GaCu<sub>2</sub>NdSr<sub>2</sub>O<sub>7</sub> (space group #46) by r²SCAN → formation energy -2.3 eV/atom
yttrium disilicide (space group #191) by r²SCAN → formation energy -0.5 eV/atom
Zn<sub>3</sub>Rh<sub>2</sub>La (space group #191) by r²SCAN → formation energy -0.6 eV/atom
Mg<sub>5</sub>Sc<sub>3</sub> (space group #65) by r²SCAN → formation energy 0.0 eV/atom